Simulation summary

Within r²SCAN+U, NiIn2GeO6 (space group R3, #146) (temperature: 300 K) is found to have a frequency below which heat is carried (50%) of 63 cm-1 and a frequency below which heat is carried (90%) of 136 cm-1. Within r²SCAN, RbZn2(BO3)Br2 (space group R32, #155) (temperature: 300 K) is found to have a frequency below which heat is carried (50%) of 52 cm-1 and a frequency below which heat is carried (90%) of 160 cm-1. Within r²SCAN, La2O2Se (space group P-3m1, #164) (temperature: 600 K) is found to have a frequency below which heat is carried (50%) of 69 cm-1 and a frequency below which heat is carried (90%) of 120 cm-1. ordered Sr0.25Ca0.75S (space group Cmmm, #65) (temperature: 300 K) was studied in r²SCAN, where its frequency below which heat is carried (50%) equals 72 cm-1 and its frequency below which heat is carried (90%) equals 179 cm-1. Within r²SCAN, SrTiTeO6 (space group P312) (at 300 K) is found to have a frequency below which heat is carried (50%) of 68 cm-1 and a frequency below which heat is carried (90%) of 178 cm-1. Within r²SCAN, La2MnTiS6 (space group P21/c) (at 300 K) is found to have a frequency below which heat is carried (50%) of 41 cm-1 and a frequency below which heat is carried (90%) of 148 cm-1. Within r²SCAN, CaIn2O4 (space group Cmcm, #63) (temperature: 600 K) is found to have a frequency below which heat is carried (50%) of 74 cm-1 and a frequency below which heat is carried (90%) of 274 cm-1. Within r²SCAN, CuGaRhO4 (space group P4_122, #91) (temperature: 600 K) is found to have a frequency below which heat is carried (50%) of 50 cm-1 and a frequency below which heat is carried (90%) of 170 cm-1.